DFT results

Task: estimate the r2SCAN+rVV10 result for the reaction Al-O + CH3OH → Al-OCH3 + H-O of one molecule with one Al-O bond in non-crystalline LaAlO3 (at one 1.78 Å bond picked for a low transition state and for a low product, with the attacked Al bonded to 4 O, and the leaving O to 3 Al and 1 La at angles of 91°, 92° and 175° to the bond) (remark: a learned potential made the glass).
Answer: calculated gap of the cell at Γ (before the molecule comes) 4.15 eV and calculated gap of the cell at Γ (with the molecule beside it, before it reacts) 4.20 eV

Task: estimate the PBE0-D3(BJ) on r2SCAN+rVV10 geometries result for the reaction Si-O + NH3 → Si-NH2 + H-O of one molecule with one Si-O bond in non-crystalline Hf2Si2O5N2 (for one 1.6 Å bond taken as typical, between an attacked Si with 2 O and 2 N nearest neighbours and a leaving O with 1 Si and 2 Hf at 94° and 154° to the bond) (remark: a learned potential made the glass; the highest of 3 saddles; a higher saddle may lie on the way).
Answer: calculated gap of the cell at Γ (at the transition state) 5.19 eV

Q: What does PBE0-D3(BJ) on r2SCAN+rVV10 geometries give for the reaction Si-CH3 + HBr → Si-Br + CH4 of one molecule with one Si-CH3 bond in a-SiC:H (42 at.% H, Si40C44H60) (one 1.89 Å bond taken as a low-product site, its attacked Si bound to 4 C and its leaving C bound to 3 H and 1 Si at 104°, 109° and 122° to the bond) (remark: the glass is a bond-switching model)?
A: The calculated gap of the cell at Γ (before the molecule comes) is 4.32 eV, the calculated gap of the cell at Γ (with the molecule beside it, before it reacts) is 4.31 eV and the calculated gap of the cell at Γ (in the product) is 4.33 eV.

Task: estimate the PBE0-D3(BJ) on r2SCAN+rVV10 geometries result for the reaction W-O + H2S → W-SH + H-O of one molecule with one W-O bond in non-crystalline WO3 (single typical site: bond length 1.93 Å, W under attack with 6 O neighbors, departing O with 2 W neighbors and a bond angle of 109°) (remark: a learned potential made the glass; its cells are open ones, with large voids; the attacked bond doesn't fully break; a higher saddle may lie on the way).
Answer: calculated gap of the cell at Γ (at the transition state) 3.65 eV

Q: What does PBE0-D3(BJ) on r2SCAN+rVV10 geometries give for the reaction Al-O + HCl → Al-Cl + H-O of one molecule with one Al-O bond in non-crystalline Al3O3N (cleavage of one typical 1.72 Å bond between the attacked Al (bonded to 3 O, 1 N) and O (bonded to 3 Al, at 109° and 144° to the cleaved bond)) (remark: a learned potential made the glass; the molecule falls apart with no barrier; the attacked bond doesn't fully break)?
A: The calculated gap of the cell at Γ (in the product) is 5.26 eV.

Q: What does PBE0-D3(BJ) on r2SCAN+rVV10 geometries give for the reaction Si-O + H2S → Si-SH + H-O of one molecule with one Si-O bond in amorphous Si42C10O64 cell representing H-free SiOC with 9 at.% C (for one representative 1.66 Å Si–O bond, attacked Si coordinated by 3 O and 1 C, leaving O by 2 Si, Si–O–Si angle 129°) (remark: the glass is a bond-switching model)?
A: The calculated gap of the cell at Γ (before the molecule comes) is 7.16 eV, the calculated gap of the cell at Γ (with the molecule beside it, before it reacts) is 5.99 eV and the calculated gap of the cell at Γ (in the product) is 7.06 eV.